Calculated properties

Formula; Symmetry; Method; R(450 nm) [%]; R(550 nm) [%]; R(633 nm) [%]; R(650 nm) [%]
hexagonal SnAl3In2Ba5; P-6m2; r2SCAN; 48; 47; 50; 50